| Crystal | Case | Functional | Remark | Adsorption energy relative to that on the clean surface (positive = destabilized) [eV] |
|---|---|---|---|---|
| I adatom on Ru(0001) with a preadsorbed methylcyclopentadienyl coverage of 1.9 nm⁻² | 1.59 nm² surface supercell | r²SCAN+rVV10//rev-vdW-DF2 | the same calculation in rev-vdW-DF2 missed its lab check on clean surfaces; the clean surface's cell may differ in width | 0.02 |
| NH₂ on Ir(111) precovered with C5HF6O2 (hfac) at 1.9 per nm² | 1.61 nm² cell, hfac: hexafluoroacetylacetonate | rev-vdW-DF2 | this method missed its lab check on clean surfaces; the layer rearranges into a higher form than its reference, and a lower one may exist; the clean surface's cell may differ in width | -0.10 |
| CH₂ on Rh(111) precovered with C5HF6O2 (hfac) at 1.3 per nm² | 1.57 nm² cell, hfac: hexafluoroacetylacetonate | RPBE//rev-vdW-DF2 | the same calculation in rev-vdW-DF2 missed its lab check on clean surfaces; the clean surface's cell may differ in width | 0.03 |
| BH3 adsorbed on Mo(321) precovered with 3.0 (CH3)3CN per nm² | 1.67 nm² cell | rev-vdW-DF2 | this method missed its lab check on clean surfaces; the layer rearranges into a lower form than its reference; the search may have missed a lower arrangement of the layer; the clean surface's cell may differ in width | -0.24 |